Task: estimate the r2SCAN result for CsRb(IO3)2 [Pm].
Answer: mean atoms-in-molecules (AIM) charge on Cs 0.88 e, mean atoms-in-molecules (AIM) charge on Rb 0.89 e, mean atoms-in-molecules (AIM) charge on I 2.65 e and mean atoms-in-molecules (AIM) charge on O -1.18 e

Q: What does r2SCAN give for Nb₂O₅ [P1̄]?
A: The mean atoms-in-molecules (AIM) charge on Nb is 2.89 e and the mean atoms-in-molecules (AIM) charge on O is -1.16 e.

Q: What does r2SCAN give for ScTi₂N₃ [Immm]?
A: The mean atoms-in-molecules (AIM) charge on Sc is 1.79 e, the mean atoms-in-molecules (AIM) charge on Ti is 1.87 e and the mean atoms-in-molecules (AIM) charge on N is -1.84 e.

Task: estimate the r2SCAN result for YAgW₂O₈ [P2/c].
Answer: mean atoms-in-molecules (AIM) charge on Ag 0.79 e, mean atoms-in-molecules (AIM) charge on Y 2.34 e, mean atoms-in-molecules (AIM) charge on W 3.07 e and mean atoms-in-molecules (AIM) charge on O -1.16 e

Q: What does r2SCAN+rVV10 give for Ca₃Sb₂Te₂S₄ [R3̄m]?
A: The mean atoms-in-molecules (AIM) charge on Ca is 1.52 e, the mean atoms-in-molecules (AIM) charge on Sb is 0.84 e, the mean atoms-in-molecules (AIM) charge on Te is -0.38 e and the mean atoms-in-molecules (AIM) charge on S is -1.37 e.

Q: What does r2SCAN give for Ba₂Rh₄InSb₃ [P4̄m2]?
A: The mean atoms-in-molecules (AIM) charge on Ba is 1.26 e, the mean atoms-in-molecules (AIM) charge on Rh is -0.73 e, the mean atoms-in-molecules (AIM) charge on In is 0.44 e and the mean atoms-in-molecules (AIM) charge on Sb is -0.02 e.

Q: What does r2SCAN give for LiTbP₄O₁₂ [C2/c]?
A: The mean atoms-in-molecules (AIM) charge on Li is 0.91 e, the mean atoms-in-molecules (AIM) charge on Tb is 2.38 e, the mean atoms-in-molecules (AIM) charge on P is 3.89 e and the mean atoms-in-molecules (AIM) charge on O is -1.57 e.

Q: What does r2SCAN give for La₂ScAlS₆ [P2₁/c]?
A: The mean atoms-in-molecules (AIM) charge on La is 1.96 e, the mean atoms-in-molecules (AIM) charge on Sc is 1.86 e, the mean atoms-in-molecules (AIM) charge on Al is 2.37 e and the mean atoms-in-molecules (AIM) charge on S is -1.36 e.

Task: estimate the r2SCAN result for Au4Ga [Cmmm].
Answer: mean atoms-in-molecules (AIM) charge on Au -0.21 e and mean atoms-in-molecules (AIM) charge on Ga 0.85 e

Q: What does r2SCAN give for ScMg2Pt [F-43m]?
A: The mean atoms-in-molecules (AIM) charge on Sc is 1.44 e, the mean atoms-in-molecules (AIM) charge on Mg is 1.40 e and the mean atoms-in-molecules (AIM) charge on Pt is -4.25 e.

Task: estimate the r2SCAN+U result for CuPt2RhO6 [Cmmm].
Answer: mean atoms-in-molecules (AIM) charge on Cu 1.18 e, mean atoms-in-molecules (AIM) charge on Pt 1.60 e, mean atoms-in-molecules (AIM) charge on Rh 1.11 e and mean atoms-in-molecules (AIM) charge on O -0.92 e

Q: What does r2SCAN give for SrPt₄Si₁₂ [Im3̄]?
A: The mean atoms-in-molecules (AIM) charge on Sr is 1.41 e, the mean atoms-in-molecules (AIM) charge on Pt is -1.71 e and the mean atoms-in-molecules (AIM) charge on Si is 0.45 e.

Task: estimate the r2SCAN+U result for Rb3Ac3PuO8 [R-3m].
Answer: mean atoms-in-molecules (AIM) charge on Rb 0.82 e, mean atoms-in-molecules (AIM) charge on Ac 2.19 e, mean atoms-in-molecules (AIM) charge on Pu 2.36 e and mean atoms-in-molecules (AIM) charge on O -1.43 e

Q: What does r2SCAN give for NaLiNH [Pnma]?
A: The mean atoms-in-molecules (AIM) charge on Na is 0.82 e, the mean atoms-in-molecules (AIM) charge on Li is 0.86 e, the mean atoms-in-molecules (AIM) charge on N is -1.87 e and the mean atoms-in-molecules (AIM) charge on H is 0.19 e.

Task: estimate the r2SCAN result for Sc₂Au₄Zn₅ [Fmmm].
Answer: mean atoms-in-molecules (AIM) charge on Sc 1.66 e, mean atoms-in-molecules (AIM) charge on Au -1.01 e and mean atoms-in-molecules (AIM) charge on Zn 0.15 e

Q: What does r2SCAN give for Sc2ZrPt9 [P4/mmm]?
A: The mean atoms-in-molecules (AIM) charge on Sc is 1.72 e, the mean atoms-in-molecules (AIM) charge on Zr is 1.95 e and the mean atoms-in-molecules (AIM) charge on Pt is -0.60 e.

Q: What does r2SCAN+rVV10 give for C₁₈H₁₆CuNa₂O₁₆ [P1̄]?
A: The mean atoms-in-molecules (AIM) charge on Na is 0.90 e, the mean atoms-in-molecules (AIM) charge on Cu is 1.21 e, the mean atoms-in-molecules (AIM) charge on H is 0.43 e, the mean atoms-in-molecules (AIM) charge on C is 0.56 e and the mean atoms-in-molecules (AIM) charge on O is -1.25 e.

Task: estimate the r2SCAN result for BaGa2Ge2O8 [P21/c].
Answer: mean atoms-in-molecules (AIM) charge on Ba 1.70 e, mean atoms-in-molecules (AIM) charge on Ga 1.97 e, mean atoms-in-molecules (AIM) charge on Ge 2.48 e and mean atoms-in-molecules (AIM) charge on O -1.33 e

Task: estimate the r2SCAN result for Y₂ScRhAl₃Si₂ [Amm2].
Answer: mean atoms-in-molecules (AIM) charge on Y 1.58 e, mean atoms-in-molecules (AIM) charge on Sc 1.53 e, mean atoms-in-molecules (AIM) charge on Rh -3.54 e, mean atoms-in-molecules (AIM) charge on Al 1.23 e and mean atoms-in-molecules (AIM) charge on Si -2.42 e

Task: estimate the r2SCAN result for Hf₃CuGa₃ [C2/m].
Answer: mean atoms-in-molecules (AIM) charge on Hf 1.41 e, mean atoms-in-molecules (AIM) charge on Cu -0.79 e and mean atoms-in-molecules (AIM) charge on Ga -1.14 e

Task: estimate the r2SCAN+rVV10 result for CaLa₄Y₃Te₈ [R3̄m].
Answer: mean atoms-in-molecules (AIM) charge on Ca 1.40 e, mean atoms-in-molecules (AIM) charge on La 1.45 e, mean atoms-in-molecules (AIM) charge on Y 1.68 e and mean atoms-in-molecules (AIM) charge on Te -1.53 e

Q: What does r2SCAN give for Pt₃As₂ [C2/c]?
A: The mean atoms-in-molecules (AIM) charge on Pt is -0.27 e and the mean atoms-in-molecules (AIM) charge on As is 0.40 e.

Q: What does r2SCAN+rVV10 give for Ho2Te5O13 [P-1]?
A: The mean atoms-in-molecules (AIM) charge on Ho is 2.28 e, the mean atoms-in-molecules (AIM) charge on Te is 2.41 e and the mean atoms-in-molecules (AIM) charge on O is -1.28 e.

Task: estimate the r2SCAN+rVV10 result for C₂₄H₃₀B₂N₂O₂ [P1̄].
Answer: mean atoms-in-molecules (AIM) charge on C 0.04 e, mean atoms-in-molecules (AIM) charge on H 0.02 e, mean atoms-in-molecules (AIM) charge on B 2.14 e, mean atoms-in-molecules (AIM) charge on O -1.36 e and mean atoms-in-molecules (AIM) charge on N -1.47 e

Task: estimate the r2SCAN result for WCrAl [P3m1].
Answer: mean atoms-in-molecules (AIM) charge on W -1.36 e, mean atoms-in-molecules (AIM) charge on Cr 0.13 e and mean atoms-in-molecules (AIM) charge on Al 1.23 e

Q: What does r2SCAN give for ScRh₆Ir [Fm3̄m]?
A: The mean atoms-in-molecules (AIM) charge on Sc is 1.60 e, the mean atoms-in-molecules (AIM) charge on Rh is -0.23 e and the mean atoms-in-molecules (AIM) charge on Ir is -0.24 e.

Task: estimate the r2SCAN result for BaSr₅Ag [P2₁/m].
Answer: mean atoms-in-molecules (AIM) charge on Ba 0.18 e, mean atoms-in-molecules (AIM) charge on Sr 0.51 e and mean atoms-in-molecules (AIM) charge on Ag -2.18 e

Task: estimate the r2SCAN result for ScCu₄P₂ [R3̄m].
Answer: mean atoms-in-molecules (AIM) charge on Sc 1.63 e, mean atoms-in-molecules (AIM) charge on Cu 0.13 e and mean atoms-in-molecules (AIM) charge on P -1.07 e

Task: estimate the r2SCAN result for HfPd₅Zn [P4/mmm].
Answer: mean atoms-in-molecules (AIM) charge on Hf 1.87 e, mean atoms-in-molecules (AIM) charge on Pd -0.46 e and mean atoms-in-molecules (AIM) charge on Zn 0.42 e

Task: estimate the r2SCAN result for Sc₂C [Pnnm].
Answer: mean atoms-in-molecules (AIM) charge on Sc 1.24 e and mean atoms-in-molecules (AIM) charge on C -2.49 e

Q: What does r2SCAN give for SrGa₄Sn₄ [P4₂/nmc]?
A: The mean atoms-in-molecules (AIM) charge on Sr is 1.42 e, the mean atoms-in-molecules (AIM) charge on Ga is -0.25 e and the mean atoms-in-molecules (AIM) charge on Sn is -0.11 e.

Q: What does r2SCAN+rVV10 give for AuInSb2 [P2/m]?
A: The mean atoms-in-molecules (AIM) charge on Au is -0.67 e, the mean atoms-in-molecules (AIM) charge on In is 0.51 e and the mean atoms-in-molecules (AIM) charge on Sb is 0.08 e.